According to r²SCAN, Cu₃ScO₆ (space group Cmmm) has a volume of 10.1 Å³ per atom.
According to r2SCAN+rVV10, Pnma Co₂Si(001)/Fm-3m HfO₂(111) (remark: this method failed a lab check: work of separation) has a work of separation of 0.991 J/m².
According to r2SCAN+rVV10, P4/mmm FeNi(100)/Fm-3m Mg₂Sn(110), fit 2 has a shortest distance across of 2.50 Å and an interface dipole of 0.570 eV.
According to r2SCAN+rVV10, P6₃/mmc Mg(0001)/Pm-3m YMg(100), fit 4 has a work of separation of 1.61 J/m², a shortest distance across of 3.13 Å and a contact potential of 0.840 eV.
At the r2SCAN+rVV10 with HSE06 band edges level, R3m Ga₃PO₇(11-20) deposited on P2₁/c Ag₂SiS₃(001) shows a valence offset (film less substrate) of -1.80 eV and a conduction offset (film less substrate) of 1.16 eV.
At the r2SCAN with HSE06 band edges level, Ba₃Al on amorphous HfO₂ (remark: a learned potential made the glass; doubtful) shows a hole barrier of 4.67 eV.
At the r2SCAN+rVV10 level, Cmcm ZrGe2(010) on P42/nmc ZrO2(101), fit 3 shows a shortest distance across of 1.98 Å and an interface dipole of 0.0487 eV.
According to HSE06 with r2SCAN's spin-orbit shift, BiTeBr on PtSSe has a calculated lower sheet's gap of 2.11 eV and a calculated upper sheet's gap of 1.41 eV.
According to r2SCAN+rVV10 with HSE06 band edges, the 2D heterostructure WSeS/ZrSSe has an electron barrier from the lower sheet into the upper of 0.925 eV.
At the r2SCAN+rVV10 with HSE06 band edges level, P-4m2 CdZnTe₂(100) [zincblende (110)] deposited on C2/m SrBi₂O₄(100), fit 2 shows a valence offset (film less substrate) of 1.20 eV and a conduction offset (film less substrate) of -0.809 eV.
According to r2SCAN+rVV10, I4/mmm ZrH₂(101)/P4/mbm Hf₃Ge₂(100) has a work of separation of 2.20 J/m², a shortest distance across of 1.95 Å and a contact potential of 0.432 eV.
According to r2SCAN+rVV10, P4/nmm CaHBr(001)/Fm-3m K₂Pt(111) has a work of separation of 0.179 J/m², a shortest distance across of 3.41 Å and an interface dipole of 0.262 eV.
At the r2SCAN+rVV10 level, the 2D heterostructure CdPSe₃/WTeSe shows a binding energy of 15.3 meV/Å², a spacing of 3.53 Å and an interface dipole of -0.0448 eV.
At the r2SCAN with hybrid band edges level, GaN covered by amorphous Sc₀.₆Al₀.₄O₁.₅ (remark: a learned potential made the glass) shows a hole barrier of 1.12 eV.
At the r2SCAN+rVV10 level, P4/nmm SnO(001)/Cmc2₁ SrBi₂Ta₂O₉(100) shows a work of separation of 0.481 J/m², a shortest distance across of 2.76 Å and an interface dipole of -1.19 eV.
At the r2SCAN+rVV10 with HSE06 band edges level, Cmc21 Ca3Ti2O7(100) on P63mc GaN(11-20) shows a valence offset (film less substrate) of -2.22 eV and a conduction offset (film less substrate) of -1.39 eV.